Calculated properties

- Pd2Pt5Ag (space group Pbam): r2SCAN meta-GGA bandgap calculated with spin–orbit coupling (SOC) 0.00 eV
- Co<sub>3</sub>Pt<sub>13</sub> (space group Amm2, No. 38): r2SCAN meta-GGA bandgap calculated with spin–orbit coupling (SOC) 0.00 eV